{"compound": "Fm-3m La(110) on Cmc21 BaMgF4(010)", "method": "r2SCAN+rVV10 with HSE06 band edges", "remark": "this method failed a lab check: a barrier's change between two metals on one substrate", "electron Schottky barrier [eV]": 1.53, "hole Schottky barrier [eV]": 7.94}
{"compound": "amorphous La1O1.09N0.27 on GaN", "method": "r2SCAN with hybrid band edges", "remark": "a learned potential made the glass; this method failed a lab check: barrier for electrons", "conduction band offset (CBO, barrier for electrons) [eV]": 0.78}
{"compound": "cubic HfN(100)/hexagonal BeO(11-20) contact", "method": "r2SCAN+rVV10 with HSE06 band edges", "remark": "this method failed a lab check: a barrier's change between two metals on one substrate", "electron Schottky barrier [eV]": 4.19, "hole Schottky barrier [eV]": 5.40}
{"compound": "Cmcm YGe(001) on Fm-3m Cs2PtCl6(100)", "method": "r2SCAN+rVV10 with HSE06 band edges", "remark": "this method failed a lab check: a barrier's change between two metals on one substrate", "electron Schottky barrier [eV]": 1.18, "hole Schottky barrier [eV]": 1.97}
{"compound": "InAlAs2(001)/Zr6FeAl2 interface", "method": "r2SCAN with HSE06 band edges", "remark": "this method failed its lab check", "electron Schottky barrier [eV]": 0.38, "hole Schottky barrier [eV]": 0.98}
{"compound": "β-Ga2O3(100)/NiGa interface", "method": "r2SCAN with HSE06 band edges", "remark": "this method failed its lab check", "electron Schottky barrier [eV]": 1.11, "hole Schottky barrier [eV]": 3.08}
{"compound": "cubic LaPt2(111)/hexagonal BaNiO3(10-10) contact", "method": "r2SCAN+rVV10 with HSE06 band edges", "remark": "this method failed a lab check: a barrier's change between two metals on one substrate", "electron Schottky barrier [eV]": 0.73, "hole Schottky barrier [eV]": 2.46}
{"compound": "Pt_Co at the A-type CoSi2(111)/Si(111) interface", "system": "1.95×10¹⁴ per cm²", "method": "DFT (r2SCAN)", "remark": "another sort of site lies lower; an idealized interface; this method failed its lab check", "electron Schottky barrier height [eV]": 0.25, "φB,p [eV]": 0.52}